[r2SCAN+rVV10] Cu3Au-type Ir3V, Pt atom occupying a vanadium lattice site, substitution level 1/8: ΔE_sub = 2.70 eV
[r2SCAN+SOC] TiS (space group P63/mmc), Ru substituting for Ti, 1 in 18 (remark: doubtful: it includes the strain energy of another functional's geometry): ΔE_sub = 2.84 eV
[LDA] Cr2Y2C3 (space group C2/m), B atom occupying a C lattice site (3-fold site), substitution level 1/12 (remark: doubtful: it includes the strain energy of another functional's geometry): ΔE_sub = 0.36 eV
[LDA] In4HgP4S (space group R3m), Ga atom occupying an In lattice site (site 2 of 4), substitution level 1/16 (remark: doubtful: it includes the strain energy of another functional's geometry): ΔE_sub = -0.27 eV
[MACE-MPA-0 (machine-learned potential)] PbCdSe2 (space group C2/m), In substituting for Pb (site 1 of 2), 1 in 12: ΔE_sub = 0.04 eV
[r2SCAN-L] La8GeP3Te4 (space group R-3m), Br atom occupying a Te lattice site (site 1 of 2), substitution level 1/8 (remark: doubtful: it includes the strain energy of another functional's geometry): ΔE_sub = 0.09 eV
[HSE06] GaAuCa2 (space group Fm-3m), Al atom occupying a Ga lattice site, substitution level 1/8: ΔE_sub = 0.55 eV
[r2SCAN] IrRuYB2 (space group I-4m2), Ni atom occupying a Ru lattice site, substitution level 1/5: ΔE_sub = 0.28 eV
[r2SCAN+D3(BJ)-ATM+SOC] PdHfSi (space group Pnma), In atom occupying a Si lattice site, substitution level 1/8: ΔE_sub = 2.20 eV
[MACE-MPA-0 (machine-learned potential)] SiC (space group P3m1), Br atom occupying a C lattice site (site 5 of 5), substitution level 1/20: ΔE_sub = 4.59 eV
[PBEsol] Pt2IrTi (space group P4/mmm), Ni atom occupying a Pt lattice site, substitution level 1/16: ΔE_sub = 0.46 eV
[r2SCAN+D4] NaH3N2C2O3 (space group P21/m), P atom occupying an O lattice site (site 1 of 3), substitution level 1/12: ΔE_sub = 3.86 eV